Computed values

When MgIrGe (P-62m) is calculated with r²SCAN, the N(E_F) is 0.27 per eV per atom.

We ran r2SCAN+rVV10 shifted to the HSE06 gap on Ba2YUS6 (P21/c, monoclinic) and found that its RI at 589 nm (almost normal to the bc plane) is 2.50, its n(589 nm) at 3° from c is 2.51 and its refractive index at 589 nm for light polarized along b is 2.51.